Computed values

- bare CoSi2(111), ending in a Si-Co-Si trilayer, reaction Ru(tmm)(CO)3 → Ru(tmm)(CO)2* + CO* (Ru(tmm)(CO)3 = tricarbonyl(trimethylenemethane)ruthenium) at a full inhibitor layer of (dimethylamino)trimethylsilane (bound by SiMe3(NMe2) → SiC5H14N* + H*; 2.7 per nm²), less one molecule per cell,, 1.10 nm² cell: r2SCAN+rVV10 length of the reacting Ru–C bond in the transition-state structure 2.77 Å, length of the reacting C–Co bond in the transition-state structure 2.82 Å
- clean W(110), reaction Hf(MeCp)2Me2 → C14H19Hf* + H* (by C-H scission; Hf(MeCp)2Me2 = dimethylbis(methylcyclopentadienyl)hafnium) at a full inhibitor layer of acetylacetone (enol) (bound by Hacac → C5H7O2* + ½ H2; 2.7 per nm²), less one molecule per cell,, 1.48 nm² cell, gas at 10 Pa: transition-state theory on optB88-vdW//r2SCAN+rVV10 (remark: not checked against measurements; with estimated vibrations) activation energy for reaction out of the adsorbed state from the Arrhenius equation at 250 °C 0.79 eV, lg(k/s⁻¹) for the reaction starting from the adsorbed state, 250 °C 5.5, log10 of the backward rate constant (s⁻¹) at 250 °C 2.9, log10 of the reaction probability at 250 °C -0.3
- a-Al2O3 with a surface OH coverage of 7.2 per nm², reaction C8H11O3Si* + H2 → C8H12O3Si + H* at a full inhibitor layer of trimethoxy(phenyl)silane (bound by SiPh(OMe)3 + H* → SiC8H11O2* + CH4O; 1.8 per nm²), 1.11 nm² cell: ωB97M-V//r2SCAN+rVV10 (remark: r2SCAN+rVV10 missed its lab check on layers' densities and losses; one patch of a glass that a learned potential made; other bonds change too; the slab has a lower form) reaction energy from the separated reactants to the adsorbed products 1.16 eV, ΔE, separated reactants → separated products 3.07 eV, desorption energy E_des of the gas-phase product 1.91 eV
- a-HfO2 (6.7 OH/nm²) after dissociative adsorption of WCl5 into WCl4* and Cl*, reaction WCl4* + H2 → WHCl3* + HCl, 1.19 nm² cell, gas at 10 Pa: transition-state theory on ωB97M-V//r2SCAN+rVV10 (remark: not checked against measurements; one patch of a glass that a learned potential made) activation energy for reaction out of the adsorbed state from the Arrhenius equation at 250 °C 1.38 eV, lg(k/s⁻¹) for the reaction starting from the adsorbed state, 250 °C -2.7, log10 of the backward rate constant (s⁻¹) at 250 °C 8.1, Arrhenius activation energy for desorption of the gaseous product at 250 °C 0.33 eV, log10[k_des(product) (s⁻¹)] at 250 °C 11.8, log10 of the reaction probability at 250 °C -16.0
- clean Cu(111), reaction AlCl3 → AlCl2* + Cl* at a full inhibitor layer of aniline (bound by aniline → C6H6N* + ½ H2; 5.4 per nm²), less one molecule per cell,, 1.48 nm² cell: r2SCAN+rVV10 (remark: not checked against measurements) reaction energy from the separated reactants to the adsorbed products -0.57 eV
- clean Ru(0001), reaction C3H8N* + H2O → NMe3 + OH* at a full inhibitor layer of trimethylamine (bound by NMe3 → C3H8N* + ½ H2; 3.2 per nm²), 1.57 nm² cell, gas at 10 Pa: transition-state theory on r2SCAN+rVV10 (remark: this method missed its lab check on layers' densities and losses) log10 of the backward rate constant (s⁻¹) at 250 °C 5.6, Arrhenius activation energy for desorption of the gaseous product at 250 °C 0.87 eV, log10 of the pre-exponential factor for product desorption in s⁻¹ at 250 °C 17.4, log10[k_des(product) (s⁻¹)] at 250 °C 9.0, log10 of the reaction probability at 250 °C -7.0
- TiN (100), bare, reaction C6H5S* + H2 → PhSH + H* at a full inhibitor layer of benzenethiol (bound by PhSH → C6H5S* + ½ H2; 2.8 per nm²), 1.78 nm² cell: optB88-vdW//r2SCAN+rVV10 (remark: r2SCAN+rVV10 missed its lab check on layers' densities and losses; other bonds change too) ΔE, separated reactants → separated products 2.34 eV, desorption energy E_des of the gas-phase product 1.61 eV
- methylated a-SiO2 slab modeling SiOCH, bearing 2.8 Si-CH3 groups and 1.4 OH groups per nm², reaction Si(NCO)4 → SiC4N4O4(CH3)* (in which the surface's Si-C bond parts, with what it took from the surface in brackets), 1.45 nm² cell, gas at 10 Pa: transition-state theory on HSE06-D3(BJ)//r2SCAN+rVV10 (remark: r2SCAN+rVV10 missed its lab check on sticking probabilities; one patch of a glass that a learned potential made; the slab may have a lower form; with estimated vibrations) lg(k/s⁻¹) for the reaction starting from the adsorbed state, 250 °C -13.9
- product state of O-H* + MoCp2H2 → O-MoH(C5H5)2* + H2 on a-TiO2 at 4.1 OH nm⁻², reaction MoH(C5H5)2* + H2 → MoH2(C5H5)* + CpH, 1.46 nm² cell: HSE06-D3(BJ)//r2SCAN+rVV10 (remark: not checked against measurements; a lower path may exist; one patch of a glass that a learned potential made; the adsorbed and transition states count from slightly different forms of the surface; the reference surface relaxed to a lower form; the surface rearranged as it relaxed) surface reaction barrier starting from the adsorbed state 1.66 eV
- amorphous Si3N4 with 4.3 NH2 and 4.3 NH per nm², (cyclopentadienyl)tris(dimethylamido)hafnium adsorbed on a full inhibitor layer of octylphosphonic acid (bound by OctPO3H2 + NH2* → PC8H18O3* + NH3; 4.3 per nm²), less one molecule per cell,, 1.16 nm² cell, gas at 10 Pa: transition-state theory on optB88-vdW//r2SCAN+rVV10 (remark: not checked against measurements; one patch of a glass that a learned potential made; the reference layer relaxed to a lower form; the slab has a lower form; with estimated vibrations) log10(equilibrium coverage) of the molecularly adsorbed species at 250 °C, as a fraction of sites and with reactions neglected -6.8
- amorphous WO3 with 4.1 × 10¹⁴ OH/cm² (model of W native oxide), reaction [C2H3O2]* + MoCl5 → Cl* + [C2H3O2]MoCl4 at a full inhibitor layer of acetic acid (bound by AcOH + OH* → C2H3O2* + H2O; 3.4 per nm²), less one molecule per cell,, 1.46 nm² cell, gas at 10 Pa: transition-state theory on r2SCAN+rVV10 (remark: not checked against measurements; from a constrained structure, not a true saddle; one patch of a glass that a learned potential made; with estimated vibrations) log10 of the net rate per site in s⁻¹ at 250 °C, for this reaction in the absence of competing ones -3.0, log10 of the net rate per site in s⁻¹ at 400 °C, for this reaction in the absence of competing ones -2.4, log10 of the net rate per site in s⁻¹ at 550 °C, for this reaction in the absence of competing ones -2.1
- clean Co(0001), bis(ethylcyclopentadienyl)ruthenium adsorbed on a full inhibitor layer of trimethoxy(propyl)silane (bound by Si(nPr)(OMe)3 → SiC6H15O3* + ½ H2; 1.4 per nm²), 1.47 nm² cell: transition-state theory on rev-vdW-DF2//r2SCAN+rVV10 (remark: not checked against measurements; the inhibitors move aside, over an unknown barrier; with estimated vibrations) Arrhenius activation energy of molecular desorption at 250 °C 0.67 eV, base-10 logarithm of the rate constant for desorption of the intact molecule in s⁻¹ at 150 °C 10.3, base-10 logarithm of the rate constant for desorption of the intact molecule in s⁻¹ at 250 °C 11.8, base-10 logarithm of the rate constant for desorption of the intact molecule in s⁻¹ at 350 °C 12.8